{"compound": "monoclinic PdAg4Au7", "space_group": "#10", "method": "r2SCAN", "shear modulus [GPa]": 28, "Young's modulus [GPa]": 79}
{"compound": "orthorhombic NaRh3O6", "space_group": "#63", "method": "r2SCAN", "ρ [g cm⁻³]": 5.37, "formation energy ΔE_cp relative to the most competing phases [meV per atom]": 87, "E_coh [eV atom⁻¹]": 4.49, "DOS at E_F [per eV per atom]": 0.69}
{"compound": "orthorhombic HfZnAlGe", "space_group": "#47", "method": "r2SCAN", "magnetic moment per atom [μB per atom]": 0.0}
{"compound": "A15 Ta3Au", "method": "r2SCAN", "remark": "the magnetic order is undecided", "largest atomic magnetic moment [μB]": 0.07, "spontaneous magnetization [T]": 0.07, "abs(P(E_F)) [%]": 1, "E(lowest non-FM order) − E(FM) [meV per magnetic atom]": 0.9}
{"compound": "hexagonal InHf2GeTe2", "space_group": "#194", "method": "r2SCAN", "ρ [g cm⁻³]": 8.56, "formation energy ΔE_cp relative to the most competing phases [meV per atom]": 47, "E_coh [eV atom⁻¹]": 4.62, "DOS at E_F [per eV per atom]": 0.29}
{"compound": "monoclinic HfTa2C3", "space_group": "#12", "system": "dilute solid solution of copper", "method": "r2SCAN", "enthalpy of solution of Cu [eV]": 2.94, "heat of solution of copper at its solubility limit [eV]": 2.94, "volume change per Cu solute atom [Å^3]": 8.7, "change in heat of solution ΔH_sol on going from the elemental reference to saturation [eV]": 0.00}
{"compound": "monoclinic K2PaF7", "space_group": "#15", "method": "r2SCAN+rVV10", "calculated minimum direct band gap [eV]": 4.63}
{"compound": "monoclinic LiCaLuMg3N4", "space_group": "#11", "method": "r2SCAN", "formation energy per atom [eV atom⁻¹]": -1.1}